DFT results

Q: What does rev-vdW-DF2 give for a bilayer of WSSe (Se-W-S from the bottom) on WSSe (S-W-Se from the bottom) in AbA AbA stacking (under a vertical pressure of 4 GPa, sites lettered from the bottom, anions in capitals) (remark: not checked against measurements; sensitive to the choice of valence shells)?
A: The stacking energy (enthalpy) relative to AbA BcB is 189.18 meV per unit cell and the interlayer distance between facing atomic planes is 3.435 angstrom.